Simulation summary

Q: What does transition-state theory on RPBE//r²SCAN+rVV10 give for the reaction Br* + H* → HBr(g) (recombinative desorption) at two neighbouring rebonded atoms at a step's foot (Si-Br and Si-H) on otherwise chlorine-terminated Si(001) 2x1 surface with rebonded SB-type steps (A = 4.73 nm² per surface cell) (remark: r2SCAN+rVV10 missed its lab check on barriers; the products lie above the transition state; the saddle may be that of another motion)?
A: The log10 k (k in s⁻¹) at 400 °C is -5.9, the log10 k (k in s⁻¹) at 600 °C is -1.3, the log10 k (k in s⁻¹) at 800 °C is 1.6 and the log10 k (k in s⁻¹) at 1000 °C is 3.6.